- amorphous SiO2 with 4.1 OH per nm², etch step (*O)SiF3 + HCl(g) → *OH + SiClF3(g) (HCl breaking the last Si-O back bond; once the site has reacted with 2 HF), at a site where one Si atom starts bonded to F at 1.57, F at 1.57, F at 1.57, O at 1.59 Å, 1.45 nm² cell: HSE06-D3(BJ)//r2SCAN+rVV10 (remark: not checked against measurements; a better way to the gas may need less; one patch of a glass that a learned potential made; one site of one small amorphous model; the surface is metastable, as it has a lower form) desorption energy of the volatile product 0.39 eV
- otherwise clean Si(001)-2×1, reaction H* + H* → H2(g) (recombinative desorption) at neighbouring atoms of two dimers in one row (Si-H and Si-H), 2.36 nm² cell: HSE06-D3(BJ)//r2SCAN+rVV10 (remark: not checked against measurements; a bare dimer is flat rather than buckled in some state; includes a rearrangement after desorption; the reference surface relaxed to a lower form) desorption energy of the gas-phase product -0.23 eV